First-principles data

Calculations on N/H anion-codoped Pca21 ZrO<sub>2</sub>, N on 3.12% and H on 3.12% of the anion sublattice (Pbcm-mediated uniform switching, O displaced through the metal planes, Zr<sub>32</sub>O<sub>60</sub>N<sub>2</sub>H<sub>2</sub> supercell, no external stress) with r2SCAN meta-GGA (remark: not checked against measurements) yield a transition-state energy for polarization switching, relative to the initial polar state of 146.2 meV per formula unit, a relative energy of the reversed state (initial state = 0, dopants not redistributed) of 12.9 meV per formula unit and a spontaneous polarisation along c, taken as half the switched charge of 66.9 μC cm⁻².

With HSE06 on r²SCAN+rVV10 geometries, we obtain for polar o-Hf<sub>0.5</sub>Zr<sub>0.5</sub>O<sub>2</sub> co-doped on the cation sublattice with Ba (3.12%) and W (3.12%) (zero pressure, single Hf<sub>15</sub>Zr<sub>15</sub>BaWO<sub>64</sub> SQS realization, lowest switching path found with all atoms free to move independently, 32 f.u.) (remark: not checked against measurements) a transition-state energy for polarization switching, relative to the initial polar state of 29.3 meV per formula unit.

With DFT (PBEsol), we obtain for polar orthorhombic Hf<sub>0.5</sub>Zr<sub>0.5</sub>O<sub>2</sub> (space group 29) with cation-site Sc at 12.5% and compensating O vacancies on 3.12% of the O sublattice (ε = 0% (biaxial), (111) film, Hf<sub>14</sub>Zr<sub>14</sub>Sc<sub>4</sub>O<sub>62</sub> SQS supercell, uniform P reversal, oxygen moving across the cation planes via a Pbcm structure) (remark: not checked against measurements) a transition-state energy for polarization switching, relative to the initial polar state of 174.9 meV per formula unit, a relative energy of the reversed state (initial state = 0, dopants not redistributed) of 14.4 meV per formula unit and a spontaneous polarisation along c, taken as half the switched charge of 72.6 μC cm⁻².

Calculations on wurtzite Al<sub>0.75</sub>Sc<sub>0.25</sub>N alloyed with Mg and Si at 8.33% and 8.33% of the cation sites, respectively (zero pressure, single Al<sub>28</sub>Sc<sub>12</sub>Si<sub>4</sub>Mg<sub>4</sub>N<sub>48</sub> SQS realization, lowest switching path found with all atoms free to move independently, 48 f.u.) with HSE06 on r²SCAN+rVV10 geometries (remark: not checked against measurements) yield a transition-state energy for polarization switching, relative to the initial polar state of 65.8 meV per formula unit.

With DFT-LDA, we obtain for wurtzite GaN alloyed with Ca and Si at 8.33% and 8.33% of the cation sites, respectively ((0001) thin film, in-plane biaxial strain +2%, one Ga<sub>40</sub>Ca<sub>4</sub>Si<sub>4</sub>N<sub>48</sub> quasirandom supercell, homogeneous ferroelectric switching along the path through the planar h-BN-like configuration) (remark: not checked against measurements) a transition-state energy for polarization switching, relative to the initial polar state of 432.1 meV per formula unit, a relative energy of the reversed state (initial state = 0, dopants not redistributed) of 1.5 meV per formula unit and a spontaneous polarisation along c, taken as half the switched charge of 126.9 μC cm⁻².

Calculations on polar orthorhombic (Pca21) HfO2 with Sc on 12.5% of the cation sites and compensating vacancies on 3.12% of the O sites ((111) film at +2% biaxial strain, one quasi-random Hf28Sc4O62 cell, uniform polarization reversal with the polar and spacer layers swapping roles) with DFT (PBEsol) (remark: not checked against measurements) yield a transition-state energy for polarization switching, relative to the initial polar state of 47.9 meV per formula unit, a relative energy of the reversed state (initial state = 0, dopants not redistributed) of 26.5 meV per formula unit and a spontaneous polarisation along c, taken as half the switched charge of 42.3 μC cm⁻².

Calculations on polar orthorhombic ZrO<sub>2</sub> (space group 29) with cation-site Nd at 6.25% and compensating O vacancies on 1.56% of the O sublattice (ε = 0% (biaxial), (001) film, Zr<sub>30</sub>Nd<sub>2</sub>O<sub>63</sub> SQS supercell, uniform P reversal, oxygen moving across the cation planes via a Pbcm structure) with HSE06 on r²SCAN+rVV10 geometries (remark: not checked against measurements) yield a transition-state energy for polarization switching, relative to the initial polar state of 157.7 meV per formula unit.

Calculations on polar orthorhombic Hf<sub>0.5</sub>Zr<sub>0.5</sub>O<sub>2</sub> (space group 29) with cation-site Sr at 3.12% and compensating O vacancies on 1.56% of the O sublattice (ε = +3% (biaxial), (111) film, Zr<sub>16</sub>Hf<sub>15</sub>SrO<sub>63</sub> SQS supercell, uniform P reversal, oxygen moving across the cation planes via a Pbcm structure) with HSE06 on r²SCAN+rVV10 geometries (remark: not checked against measurements) yield a transition-state energy for polarization switching, relative to the initial polar state of 184.6 meV per formula unit.

With r²SCAN+rVV10, we obtain for polar orthorhombic ZrO<sub>2</sub> (space group 29) with cation-site La at 6.25% and compensating O vacancies on 1.56% of the O sublattice (biaxially strained (-2%) (111) film, single Zr<sub>30</sub>La<sub>2</sub>O<sub>63</sub> SQS, coherent polarization reversal by exchange of the polar and nonpolar spacer layers) (remark: not checked against measurements) a transition-state energy for polarization switching, relative to the initial polar state of 40.3 meV per formula unit, a relative energy of the reversed state (initial state = 0, dopants not redistributed) of 32.5 meV per formula unit, a spontaneous polarisation along c, taken as half the switched charge of 50.0 μC cm⁻² and a spontaneous polarization along the film normal of 29.8 μC cm⁻².

With HSE06 on r²SCAN+rVV10 geometries, we obtain for polar orthorhombic (Pca21) ZrO2 ((101) film at -2% biaxial strain, uniform polarization reversal through the tetragonal structure) (remark: not checked against measurements) a transition-state energy for polarization switching, relative to the initial polar state of 37.5 meV per formula unit.

Calculations on polar orthorhombic HfO<sub>2</sub> (space group 29) with cation-site La at 6.25% and compensating O vacancies on 1.56% of the O sublattice (biaxially strained (-3%) (001) film, single Hf<sub>30</sub>La<sub>2</sub>O<sub>63</sub> SQS, coherent polarization reversal by exchange of the polar and nonpolar spacer layers) with DFT (PBEsol) (remark: not checked against measurements) yield a transition-state energy for polarization switching, relative to the initial polar state of 77.3 meV per formula unit, a relative energy of the reversed state (initial state = 0, dopants not redistributed) of 43.9 meV per formula unit and a spontaneous polarisation along c, taken as half the switched charge of 58.9 μC cm⁻².

With r2SCAN meta-GGA, we obtain for As-doped wurtzite AlN (2.08% anion substitution) (no applied stress, Al<sub>48</sub>N<sub>47</sub>As supercell, polarization reversed uniformly by way of the layered hexagonal phase) (remark: not checked against measurements) a transition-state energy for polarization switching, relative to the initial polar state of 259.2 meV per formula unit, a relative energy of the reversed state (initial state = 0, dopants not redistributed) of 0.0 meV per formula unit and a spontaneous polarisation along c, taken as half the switched charge of 132.8 μC cm⁻².

With DFT (PBEsol), we obtain for polar orthorhombic (Pca21) ZrO2 with Er on 6.25% of the cation sites and compensating vacancies on 1.56% of the O sites ((001) film at +2% biaxial strain, one quasi-random Zr30Er2O63 cell, uniform polarization reversal through the tetragonal structure) (remark: not checked against measurements; the tetragonal structure is no minimum here, so the path may pass by others) a transition-state energy for polarization switching, relative to the initial polar state of 34.6 meV per formula unit, a relative energy of the reversed state (initial state = 0, dopants not redistributed) of 10.2 meV per formula unit and a spontaneous polarisation along c, taken as half the switched charge of 42.4 μC cm⁻².

With DFT-LDA, we obtain for polar orthorhombic (Pca21) HfO2 with Al on 6.25% of the cation sites and Ta on 6.25% of the cation sites ((001) film at 0% biaxial strain, one quasi-random Hf28Al2Ta2O64 cell, uniform polarization reversal with oxygen crossing the cation planes, through Pbcm) (remark: not checked against measurements) a transition-state energy for polarization switching, relative to the initial polar state of 157.6 meV per formula unit, a relative energy of the reversed state (initial state = 0, dopants not redistributed) of 2.3 meV per formula unit and a spontaneous polarisation along c, taken as half the switched charge of 72.5 μC cm⁻².

With DFT (PBEsol), we obtain for wurtzite Al<sub>0.75</sub>Sc<sub>0.25</sub>N alloyed with Zn and Hf at 4.17% and 4.17% of the cation sites, respectively (σ = 0, Al<sub>32</sub>Sc<sub>12</sub>Hf<sub>2</sub>Zn<sub>2</sub>N<sub>48</sub> SQS (one configuration), homogeneous P reversal, wurtzite → h-BN-like → inverted wurtzite) (remark: not checked against measurements) a transition-state energy for polarization switching, relative to the initial polar state of 69.0 meV per formula unit, a relative energy of the reversed state (initial state = 0, dopants not redistributed) of 9.0 meV per formula unit and a spontaneous polarisation along c, taken as half the switched charge of 111.5 μC cm⁻².

With r²SCAN+rVV10, we obtain for polar orthorhombic (Pca21) Hf0.5Zr0.5O2 with Zn on 6.25% of the cation sites and W on 6.25% of the cation sites (stress-free, one quasi-random Hf14Zr14Zn2W2O64 cell, lowest unconstrained path found for polarization reversal in 32 formula units) (remark: not checked against measurements) a transition-state energy for polarization switching, relative to the initial polar state of 29.2 meV per formula unit.